First-principles data

- alpha-quartz SiO2 (P3221), F on O's site next to a vacancy of Si, charge -2, spin 1/2, about C1 symmetry, nucleus: O with 2 Si at 1.61 to 1.65 Å, 2.64 Å from the atom with the most spin: DD-PBE0 on HSE06 geometries (remark: HSE06, which gave the structure, may spread the hole too far) isotropic ¹⁷O HFCC -13.9 MHz, ¹⁷O anisotropic hfi parameter (A∥ − a)/2 -2.44 MHz, ¹⁷O quadrupolar coupling constant C_Q -5.83 MHz, spin-up minus spin-down electron count in the atom's Voronoi cell 0.013 electrons
- baddeleyite-type hafnia, (Hᵢ + Nᵢ) complex, charge -1, spin 1/2, about C1 symmetry, nucleus: O with 4 Hf at 2.10 to 2.28 Å and 1 H at 2.20 Å, 2.58 Å from the atom with the most spin: HSE06 hybrid DFT (remark: this charge is never the stable one) isotropic ¹⁷O HFCC -9.84 MHz, ¹⁷O anisotropic hfi parameter (A∥ − a)/2 -2.82 MHz, ¹⁷O quadrupolar coupling constant C_Q -1.05 MHz, EFG asymmetry parameter η 0.38, spin-up minus spin-down electron count in the atom's Voronoi cell 0.016 electrons, site-projected net spin of s character (PAW sphere) 0.001 electrons